First-principles data

compound & symmetry & case & method & remark & quadrupole coupling eQVzz/h of ²⁷Al [MHz] & net spin on the atom (in its Voronoi cell) [electrons] \\
\hline
wurtzite AlN & P63mc & P on N's site, charge +3, spin 1/2, about C1 symmetry, nucleus: Al with 3 N at 1.82 to 1.87 Å and 1 P at 2.22 Å, 2.22 Å from the atom with the most spin & r²SCAN on HSE06 geometries & a lower, rearranged state exists & 10.2 & -0.001 \\